methylated amorphous SiO2 (a model of SiOCH), with 2.8 Si-CH3 and 1.4 OH per nm², reaction O-H* + AlHMe2 → O-AlMe2* + H2 (AlHMe2 = hydridodimethylaluminium), 1.45 nm² cell
functional: ωB97M-V//r²SCAN+rVV10
remark: r2SCAN+rVV10 missed its lab check on barriers; one patch of a glass that a learned potential made; the slab may have a lower form
E_a from the adsorbed state: 0.52 eV
transition-state energy referenced to the reactants at infinite separation: -0.59 eV

Si(100)-(2×1):H with one H on each dimer atom, etch step (*Si)2SiF2 + HF(g) + NH3(g) → (*Si)SiF3 + *SiH + NH3(g) (HF breaking the Si-Si back bond, with NH3 as the proton's relay; once the site has reacted with 1 HF), A = 1.18 nm² per surface cell
functional: RPBE//r²SCAN+rVV10
remark: r2SCAN+rVV10 missed its lab check on barriers
intrinsic activation energy (relative to the adsorbed reactant): 0.81 eV
energy of the TS referenced to the separated reactants: 0.52 eV
reverse activation barrier relative to the adsorbed products: 1.16 eV